Calculated properties

1. AlSbSiS (space group P3m1): rev-vdW-DF2 cell volume per atom 25.6 Å³ per atom